Calculated properties

Calculations on the AgCuAl2S4 (102) surface (space group I-42m, #121) with r²SCAN+rVV10 yield an ionisation energy of 5.74 eV.

Calculations on the mercury tungstate (111) surface (space group C2/c, #15) with r2SCAN yield an ionisation energy of 7.71 eV.

With r2SCAN, we obtain for the Mg3WO6 (10-1) surface (space group P2_1/c, #14) an ionisation energy of 7.71 eV.

Calculations on the (010) surface of VSbO5 (space group Cc) with r2SCAN yield an ionisation energy of 7.87 eV.